Simulation summary

formula; symmetry; system; method; remark; substitution energy E_sub [eV]
HfZr2SSe5; P3m1; As atom occupying a Se lattice site (site 3 of 5), substituted fraction x = 1/20; OFR2; doubtful: it includes the strain energy of another functional's geometry; 2.1
ε-FeSi; P213; In atom occupying a Si lattice site, substituted fraction x = 1/16; DFT (r2SCAN); doubtful: it includes the strain energy of another functional's geometry; 2.9
Cs3PoSe; P-6; S atom occupying a Po lattice site (site 2 of 2), substituted fraction x = 1/6; hybrid DFT (HSE06); -; 0.2
tantalum vanadium germanide (Ta5V5Ge6); Amm2; Sn atom occupying a Ge lattice site (site 2 of 4), substituted fraction x = 1/12; r²SCAN+SOC; -; 1.6
Y2CI2; R-3m; N atom occupying a C lattice site, substituted fraction x = 1/7; DFT-LDA; doubtful: it includes the strain energy of another functional's geometry; -3.3
Ta-Ni-Al compound TaNi2Al5; I4/mmm; Zr atom occupying a Ta lattice site, substituted fraction x = 1/5; SevenNet-l3i5 (machine-learned potential); -; -1.0
Hg2PoTe; P4/mmm; As atom occupying a Po lattice site, substituted fraction x = 1/8; optB88-vdW; doubtful: it includes the strain energy of another functional's geometry; 0.7
SnPtS3Se; C2/m; Bi atom occupying a Pt lattice site, substituted fraction x = 1/8; DFT-LDA; doubtful: it includes the strain energy of another functional's geometry; 1.1